Computed values

According to PBEsol, IrPtCuGa (space group F-43m) has a volume per atom of 13 Å³ per atom.
At the PBEsol level, trigonal Mo3TiC2N2 (space group P-3m1) (remark: doubtful) shows a basal-plane resistivity due to electron-phonon scattering at 300 K of 47.03 μΩ·cm, a phonon-limited resistivity along the c axis at 300 K of 72.73 μΩ·cm, an electron-phonon coupling constant λ of 0.506 and an electron mean free path (EMFP) at 300 K of 3.237 nm.